{"formula": "GaSb", "sg": "F-43m", "case": "in tension along [110], other stresses relaxed", "xc": "r²SCAN", "d(Ga–Sb) of the most stretched bond at tensile strain ε = 0% [Å]": 2.657, "d(Ga–Sb) of the most stretched bond at tensile strain ε = 1% [Å]": 2.666, "d(Ga–Sb) of the most stretched bond at tensile strain ε = 2.5% [Å]": 2.680, "d(Ga–Sb) of the most stretched bond at tensile strain ε = 5% [Å]": 2.706, "d(Ga–Sb) of the most stretched bond at tensile strain ε = 7.5% [Å]": 2.733, "d(Ga–Sb) of the most stretched bond at tensile strain ε = 10% [Å]": 2.761}